harmonic transition-state theory on rev-vdW-DF2 run on Mo(CO)₆* dissociation to Mo(CO)₅* + CO* on CO-precovered Mo(110) (4.6 CO nm⁻²), simulation cell of 1.75 nm² in the surface plane (remark: this method missed its lab check on clean surfaces' barriers; the barrier may be too high, as the path starts above the reactants' lowest state; may be too fast, as any rise to the separated fragments isn't counted) finished: log10 of the forward rate constant in s⁻¹ at 200 °C = 7.9, log10 of the forward rate constant in s⁻¹ at 300 °C = 8.7, log10 of the forward rate constant in s⁻¹ at 400 °C = 9.3, log10 of the reactive uptake coefficient at 300 °C, excluding site blocking by the layer = 0.0
harmonic transition-state theory on RPBE//rev-vdW-DF2 run on PH_ads → H_ads + P_ads on the (211) surface of rhodium finished: log10 of the forward rate constant in s⁻¹ at 200 °C = 11.7, log10 of the forward rate constant in s⁻¹ at 300 °C = 12.0, log10 of the forward rate constant in s⁻¹ at 400 °C = 12.1, log10 of the reverse rate coefficient in s⁻¹ per surface site at 300 °C, for unit coverages of the reacting species = 6.6
harmonic transition-state theory on RPBE//rev-vdW-DF2 run on the reaction Al(CH3)Cl2* → AlCl2* + CH3* on Al-terminated Al3Ta(110) (remark: the saddle has no imaginary mode on a rigid slab) finished: log10 of the forward rate constant in s⁻¹ at 200 °C = 3.7, log10 of the forward rate constant in s⁻¹ at 300 °C = 5.2, log10 of the forward rate constant in s⁻¹ at 400 °C = 6.3, log10 of the reverse rate coefficient in s⁻¹ per surface site at 300 °C, for unit coverages of the reacting species = 9.0, log10 of the reaction probability per gas-surface collision at 300 °C = -2.3
harmonic transition-state theory on RPBE//rev-vdW-DF2 run on reaction Mo(cyclo[CCHCHCHCHCH])(C6H6)* → Mo(C6H6)* + cyclo[CCHCHCHCHCH]* on Si-terminated tetragonal MoSi2(112) (remark: the path may rise further; only an estimate, as no saddle converged) finished: log10 of the forward rate constant in s⁻¹ at 200 °C = 5.9, log10 of the forward rate constant in s⁻¹ at 300 °C = 7.1, log10 of the forward rate constant in s⁻¹ at 400 °C = 7.9, log10 of the reverse rate coefficient in s⁻¹ per surface site at 300 °C, for unit coverages of the reacting species = -7.5
harmonic transition-state theory on optB88-vdW//rev-vdW-DF2 run on reaction Al(hfac)(CH3)2* → Al(CH3)2* + hfac* on Ru(0001), hfac: hexafluoroacetylacetonate (remark: the same calculation in rev-vdW-DF2 missed its lab check on barriers; only an estimate, as no saddle converged; further bonds break past the saddle) finished: log10 of the forward rate constant in s⁻¹ at 200 °C = 4.3, log10 of the forward rate constant in s⁻¹ at 300 °C = 6.0, log10 of the forward rate constant in s⁻¹ at 400 °C = 7.3, log10 of the reverse rate coefficient in s⁻¹ per surface site at 300 °C, for unit coverages of the reacting species = 11.7, log10 of the reaction probability per gas-surface collision at 300 °C = 0.0
harmonic transition-state theory on RPBE//rev-vdW-DF2 run on cleavage of hydrogen from surface-bound Cu(C₂H₅), with Cu(C₂H₄) and H both staying adsorbed, on θ-CuAl₂(001) terminated by aluminum (remark: the barrier may be too low, as DFT didn't follow the whole path) finished: log10 of the forward rate constant in s⁻¹ at 200 °C = 3.2, log10 of the forward rate constant in s⁻¹ at 300 °C = 4.8, log10 of the forward rate constant in s⁻¹ at 400 °C = 5.9, log10 of the reverse rate coefficient in s⁻¹ per surface site at 300 °C, for unit coverages of the reacting species = 7.2
harmonic transition-state theory on optB88-vdW//rev-vdW-DF2 run on the reaction Al(acac)I* → AlI* + acac* on Al/Sc-terminated Al3Sc(111), acac: acetylacetonate (remark: the same calculation in rev-vdW-DF2 missed its lab check on barriers; DFT didn't follow the whole path) finished: log10 of the forward rate constant in s⁻¹ at 200 °C = 4.2, log10 of the forward rate constant in s⁻¹ at 300 °C = 6.0, log10 of the forward rate constant in s⁻¹ at 400 °C = 7.2, log10 of the reverse rate coefficient in s⁻¹ per surface site at 300 °C, for unit coverages of the reacting species = 8.1
harmonic transition-state theory on rev-vdW-DF2 run on the reaction WO2(CH3)Cl* → WO2Cl* + CH3* on W(110) (remark: this method missed its lab check on barriers; an earlier saddle may be higher; the saddle is mainly another motion than the bond's breaking) finished: log10 of the forward rate constant in s⁻¹ at 200 °C = 7.9, log10 of the forward rate constant in s⁻¹ at 300 °C = 8.6, log10 of the forward rate constant in s⁻¹ at 400 °C = 9.1, log10 of the reverse rate coefficient in s⁻¹ per surface site at 300 °C, for unit coverages of the reacting species = 4.2